Simulation summary

Crystal; System; Functional; Remark; Quadrupole coupling C_Q of ¹¹⁵In [MHz]; Field-gradient asymmetry η
InGaZnO4 in the amorphous phase; "In atom (bonded to 6 O; 3.50 Å from the defect) at an O vacancy (charge 0; the missing O was bonded to 2 In and 2 Zn; nearest metals In at 1.7 Å, Zn at 1.8 Å, In at 2.4 Å, Ga at 3.0 Å and Zn at 3.5 Å)"; r2SCAN meta-GGA; "such values missed their lab check, which had only other elements; a learned potential made the glass; includes a lasting rearrangement of the glass"; 266; 0.77